Computed values

orthorhombic TiSc3N4 (space group Cmmm) by r²SCAN => lowest principal value of ρ_e-ph at 300 K from r2SCAN with any correction for spin-orbit interaction 13.56 μΩ·cm